Zr3Ni20B6 (Fm-3m): calculated and measured properties

Lattice constant a. Calculations give 10.68 Å with PBE. Measurements give 10.594 Å (Cr23C6 type (tau)).